First-principles data

- SnSSe, As substituting for S in a sheet, 1 in 12: r2SCAN+rVV10 net spin magnetization integrated over the cell 1 μB, maximum local spin moment 0.411 μB
- Na2CdGeSe4 (space group I-4, No. 82), neutral sodium antisite on the cadmium site (Na(Cd)), cell size N_atoms = 32: GGA-PBEsol net spin magnetization integrated over the cell 0.956 μB, maximum local spin moment 0.059 μB